First-principles data

alpha-quartz SiO2 [P3221], Al on Si's site next to S on O's site, charge -1, atom: Al with 3 O at 1.71 to 1.73 Å and 1 S at 2.21 Å, part of the defect
functional: PBEsol ΔSCF on r2SCAN geometries
remark: such values missed their lab check, which had only other elements
Al 2p binding energy minus that of aluminum substituting for silicon in charge state -1: 0.08 eV

wurtzite AlN [P6_3mc], Si on the Al site (Si_{Al}), charge +1, atom: Al with 4 N at 1.87 to 1.95 Å, 3.1 Å from the defect
functional: HSE06 ΔSCF on r2SCAN geometries
remark: such values missed their lab check, which had only other elements
Al 2p binding energy shift with respect to the pristine bulk: 0.64 eV